Computed values

Q: What does r2SCAN meta-GGA give for polar orthorhombic (Pca21) HfO2 with Ni on 9.38% of the cation sites and compensating vacancies on 4.69% of the O sites (stress-free, one quasi-random Hf29Ni3O61 cell) (remark: not checked against measurements)?
A: The bulk modulus (Voigt–Reuss–Hill average) is 199 GPa and the modulus of rigidity (Hill average) is 91 GPa.

Task: estimate the GGA-PBEsol result for vacancy-compensated Ca-doped Pca2₁ ZrO₂, Ca on 9.38% of cation sites and vacancies on 4.69% of O sites (stress-free, one Zr₂₉Ca₃O₆₁ SQS, most favourable unconstrained ferroelectric reversal path identified in a cell of 32 f.u.) (remark: not checked against measurements; the polar phase is strongly distorted).
Answer: ferroelectric switching barrier 60.2 meV per formula unit

Q: What does r2SCAN meta-GGA give for the Hf–vacancy complex (Hf_Si–V_O) in α-quartz SiO₂ (space group P3₂21) (net charge 0 e) (remark: such values missed their lab check)?
A: The initial-state O 1s core-level shift (CLS, binding-energy scale) from pristine bulk for one atom in the shell 3.3 Å from the defect center, higher in value of the shell's 2 site classes is 0.30 eV, the O 1s XPS binding energy shift from the pristine host (initial-state approximation, one atom 3.4 Å away from the defect center) is 0.23 eV, the O 1s XPS binding energy shift from the pristine host (initial-state approximation, one atom 3.5 Å away from the defect center) is -0.04 eV, the O 1s XPS binding energy shift from the pristine host (initial-state approximation, one atom 3.6 Å away from the defect center) is 0.12 eV and the O 1s XPS binding energy shift from the pristine host (initial-state approximation, one atom 3.9 Å away from the defect center) is 0.02 eV.

Q: What does r2SCAN meta-GGA give for a Re substitutional on Cu in theta-Al₂Cu (remark: not checked against measurements)?
A: The relaxation volume is 7.1 Å³, the biaxial strain coefficient of the formation energy, (001) plane, tensile strain positive is -83 meV/% and the strain coefficient of the formation energy for uniaxial stress along [100], tension positive is -26 meV/%.

Task: estimate the LAK on r2SCAN geometries result for an O atom (bonded to 1 Ga and 3 Zn; 3.43 Å from the defect) at an O vacancy holding one H (charge -1; as H on metal; the missing O was bonded to 3 In and 1 Ga; nearest metals Ga at 1.5 Å, Zn at 1.9 Å, Ga at 2.2 Å, Zn at 3.2 Å and Ga at 3.3 Å) in amorphous-phase InGaZnO₄ (remark: such values missed their lab check; a learned potential made the glass; metals trap two of the electrons, and in HSE06 such forms are almost never as stable as charge +1).
Answer: ¹⁷O quadrupole coupling constant (C_Q) -2.30 MHz

Task: estimate the harmonic transition-state theory on RPBE//rev-vdW-DF2 result for IrH(PF₃)₂* → Ir(PF₃)₂* + H* on Al/Ir-terminated IrAl(110).
Answer: log10 k_fwd (s⁻¹) at 200 °C 11.4, log10 k_fwd (s⁻¹) at 300 °C 11.7, log10 k_fwd (s⁻¹) at 400 °C 11.9 and log₁₀(k_−1/s⁻¹), reverse step, per site with θ = 1 for each reacting adsorbate, T = 300 °C 9.8

Q: What does GGA-PBEsol give for Gd/Ta co-doped tetragonal ZrO₂ (P42/nmc) with 3.12% Gd and 3.12% Ta on the cation sites (unstressed, disorder represented by a single Zr₃₀GdTaO₆₄ quasirandom cell) (remark: the same calculation in r2SCAN+rVV10 missed its lab check; functionals disagree widely)?
A: The mean static relative permittivity at constant strain is 59.5, the smallest principal component of the clamped static dielectric tensor is 20.6, the intermediate principal low-frequency dielectric constant at constant strain, ionic plus electronic is 75.1 and the greatest principal value of the static relative permittivity tensor at zero strain change is 82.7.

Q: What does RPBE//rev-vdW-DF2 give for the reaction SiH₂F(a) → SiH₂(a) + F(a) on RhSi(011) in the MnP structure with Si termination (axes b < a < c)?
A: The intrinsic activation energy of the surface step, from the adsorbed reactant is 0.29 eV.

Task: estimate the r2SCAN meta-GGA result for gallium on the copper sublattice at the γ_us configuration for (111) slip by 1/6[112̄] in Cu (space group Fm3̄m).
Answer: Bader charge of Ga at the site nearest the fault plane 0.26 e, nearest-neighbour distance of Ga at the site closest to the fault plane 2.49 Å, Bader charge of Ga far from the fault 0.27 e, nearest-neighbor distance of Ga far from the fault 2.545 Å and relaxation volume far from the fault 2.8 Å³

Q: What does HSE06 hybrid DFT give for a S-vacancy complex (S_Si–V_Si) in Si (charge -1, spin 1/2, about Cs symmetry, nucleus: Si with 4 Si at 2.36 to 2.40 Å, 4.14 Å from the atom with the most spin, mean of 2 alike) (remark: sensitive to the k-mesh; rough, as it's sensitive to the k-mesh; the isotropic part lacks core polarization)?
A: The ²⁹Si A-tensor principal component of least magnitude is -27.8 MHz, the ²⁹Si principal hyperfine coupling constant (intermediate in magnitude) is -28.9 MHz and the largest-magnitude principal component of A(²⁹Si) is -40.2 MHz.

Q: What does DD-RSH-CAM give for a Cd substitutional on W in 2H-WSe₂?
A: The transition level ε(-1/0) measured from the VBM is 0.42 eV, the transition level ε(-1/0) measured down from the CBM is 1.09 eV, the transition level ε(-2/-1) measured from the VBM is 1.18 eV and the transition level ε(-2/-1) measured down from the CBM is 0.33 eV.

Task: estimate the r2SCAN meta-GGA result for SiGe (space group F-43m) doped with 2.2×10²⁰ cm⁻³ B occupying 0.926% of the Si sublattice (ordered alloy, neutral dopants in a periodic supercell, undoped r2SCAN lattice parameters, without SOC) (remark: the same calculation in HSE06 missed its lab check).
Answer: computed ΔE_g (undoped host, same hole density, jellium background) 0.005 eV, optical mass of the pristine host at the same hole density with compensating jellium 0.288 mₑ and unscreened plasmon energy of the undoped host at matched hole density in a homogeneous neutralizing background 1.02 eV

Task: estimate the HSE06 on r2SCAN geometries result for a Zn atom (neighbours O at 1.91, 1.94 and 2.01 Å; H at 1.68 Å; nearest metal Zn at 2.91 Å; 1.68 Å from the defect) at interstitial H (charge -1; as H on metal; nearest metals Zn at 1.7 Å, In at 2.0 Å, In at 2.8 Å, In at 3.0 Å and Zn at 3.1 Å) in amorphous In-Ga-Zn oxide (In:Ga:Zn = 5:1:6) (remark: such values missed their lab check; a learned potential made the glass; usually not the lowest form at this charge).
Answer: zinc-67 quadrupolar coupling C_Q -18.7 MHz and electric field gradient asymmetry parameter 0.39

Q: What does ωB97M-V//ωB97X-D3(BJ) give for the gas-phase abstraction reaction of O atoms with SiH₄ to give SiH₃ and OH?
A: The Δ_rH(298 K) is -42.7 kJ mol⁻¹, the reaction Gibbs energy Δ_rG at 100 °C and 1 bar is -55.8 kJ mol⁻¹, the reaction Gibbs energy Δ_rG at 200 °C and 1 bar is -59.4 kJ mol⁻¹, the reaction Gibbs energy Δ_rG at 300 °C and 1 bar is -63.0 kJ mol⁻¹ and the reaction Gibbs energy Δ_rG at 400 °C and 1 bar is -66.6 kJ mol⁻¹.

Task: estimate the HSE06 ΔSCF on r2SCAN+rVV10 geometries result for Si0.5Ge0.5(100)-(2×1), with one H on each dimer atom (remark: one random arrangement of the alloy; a 3p hole stands in for the 3d one).
Answer: Ge 3d5/2 core ionization energy at an interior site around 4 Å deep (from the vacuum level, calibrated to one experimental peak) 33.68 eV

Task: estimate the scalar-relativistic PBE0 result for a pair of neutral H and Se atoms in vacuum (vs. E_cm, classical scattering on the repulsive part of V(r), lowest state found) (remark: not checked against measurements).
Answer: elastic momentum-transfer cross section Q_m at 100 eV 0.909 Å², elastic momentum-transfer cross section Q_m at 300 eV 0.394 Å², elastic momentum-transfer cross section Q_m at 1000 eV 0.138 Å² and elastic momentum-transfer cross section Q_m at 3000 eV 0.0438 Å²